Simulation summary

Calculations on the aqueous cleavage of the Si-N bond of Si(NHSiH3)2F-NHSiH3 (a cluster model of silicon nitride) by water (helped by H2SO4) (3 further explicit waters, etchant at 1 mol/L, its parts already together, associative path) with LC-ωPBE-D3(BJ)/SMD//B3LYP-D4 (remark: this method missed its lab check) yield a Gibbs free energy change ΔG from the free reactants to the 6th intermediate (adduct) at 25 °C of -2.7 kJ/mol.